tetragonal Li3Mn(CN2)N [P4/nmm, #129] was studied in r²SCAN+rVV10, where its formation energy equals -0.58 eV/atom.

tetragonal Rb2LiAsS4 [I-42m, #121] was studied in r²SCAN+rVV10, where its formation energy equals -1.01 eV/atom.